First-principles data

LAK gives A15 Nb3Sn ((001) biaxial strain, ε∥ = +3%, ε⊥ = 0) a DOS within ~0.2 eV of EF of 1.169 states/eV per atom.